Computed values

1. trigonal MoNNb [P3m1], Pb_{Nb} center, 1 out of 9: DFT-r2SCAN substitution energy 3.55 eV